Task: estimate the PBEsol result for TiN (space group P$\bar{6}$m2, no. 187).
Answer: electronic DOS in a window of about ±0.4 eV centered on the Fermi energy 0.662 states/eV per atom, spin polarisation near the Fermi level 16.89 % and largest local magnetic moment (spin contribution) 0.249 μ_B

Task: estimate the r2SCAN result for TiNiSi (space group P$\bar{6}$2m, no. 189).
Answer: electronic DOS in a window of about ±0.4 eV centered on the Fermi energy 0.479 states/eV per atom

Q: What does LDA give for a germanium atom occupying an aluminum lattice site (Ge$_{Al}$) in Ru$_{2}$CuAl (space group Pmn2$_{1}$, no. 31) (25% Ge substitution)?
A: The electronic DOS in a window of about ±0.4 eV centered on the Fermi energy is 0.968 states/eV per atom.

Q: What does r2SCAN give for substitutional Br on the S site (Br_S) (next to 3 V) in WVS4 (space group P-6m2) (25% Br) (remark: doubtful: the average over energy may be far from the value at the Fermi level itself, and can even change the other way)?
A: The electronic DOS in a window of about ±0.4 eV centered on the Fermi energy is 0.083 states/eV per atom.

Task: estimate the SCAN result for a neutral germanium vacancy (V$_{Ge}$) in Co$_{3}$NiGeSi$_{3}$ (space group R3, no. 146) (32-atom simulation cell).
Answer: electronic DOS in a window of about ±0.4 eV centered on the Fermi energy 0.352 states/eV per atom

Q: What does r2SCAN give for In substituting for Au (site 2 of 2) in Au3Ag3Sn2 (space group Amm2) (1 in 12) (remark: doubtful)?
A: The electronic DOS in a window of about ±0.4 eV centered on the Fermi energy is 0.305 states/eV per atom.

Task: estimate the vdW-DF2 result for a nitrogen atom occupying an oxygen lattice site (N$_{O}$) (next to 1 Hf and 2 Ir) in HfNbIr$_{2}$O$_{8}$ (space group C2/m, no. 12) (12.5% N substitution) (remark: doubtful: the average over energy may be far from the value at the Fermi level itself, and can even change the other way).
Answer: electronic DOS in a window of about ±0.4 eV centered on the Fermi energy 0.210 states/eV per atom

Q: What does LDA give for a neutral carbon vacancy (V$_{C}$) (next to 2 Nb and 3 Ta) in TaNbC$_{2}$ (space group P$\bar{6}$m2, no. 187) (48-atom simulation cell)?
A: The electronic DOS in a window of about ±0.4 eV centered on the Fermi energy is 0.367 states/eV per atom.

Q: What does PBE give for a neutral zirconium vacancy (V$_{Zr}$) (site 1 of 2) in HfZr$_{4}$N$_{5}$ (space group R$\bar{3}$m, no. 166) (30-atom simulation cell)?
A: The electronic DOS in a window of about ±0.4 eV centered on the Fermi energy is 0.277 states/eV per atom.

Task: estimate the r2SCAN result for an arsenic atom occupying a sulfur lattice site (As$_{S}$) (site 1 of 3) in a sheet of TaSn$_{2}$S$_{3}$Se$_{3}$ (1 in every 9 substituted).
Answer: electronic DOS in a window of about ±0.4 eV centered on the Fermi energy 0.163 states/eV per atom

Task: estimate the PBE result for Au substituting for Ag (site 1 of 3) in Ag2CuSn (space group Pmm2) (6.25% Au).
Answer: electronic DOS in a window of about ±0.4 eV centered on the Fermi energy 0.281 states/eV per atom

Task: estimate the PBEsol result for an yttrium atom occupying a hafnium lattice site (Y$_{Hf}$) in HfNbC$_{2}$ (space group P4/mmm, no. 123) (1 in every 8 substituted).
Answer: electronic DOS in a window of about ±0.4 eV centered on the Fermi energy 0.282 states/eV per atom

Task: estimate the PBE result for Cu$_{3}$Ni (space group Pm$\bar{3}$m, no. 221) (remark: doubtful).
Answer: electronic DOS in a window of about ±0.4 eV centered on the Fermi energy 0.579 states/eV per atom

Q: What does PBE+SOC give for Nb2CSn MAX phase (space group P63/mmc)?
A: The electronic DOS in a window of about ±0.4 eV centered on the Fermi energy is 0.488 states/eV per atom.

Q: What does SCAN give for Ti$_{2}$GaAl (space group Pmmm, no. 47) (+1% biaxial strain in the (001) plane, {100} in the parent tetragonal cell)?
A: The electronic DOS in a window of about ±0.4 eV centered on the Fermi energy is 0.707 states/eV per atom.

Q: What does RPBE give for ZrTiSi$_{4}$ (space group F222, no. 22)?
A: The electronic DOS in a window of about ±0.4 eV centered on the Fermi energy is 0.361 states/eV per atom.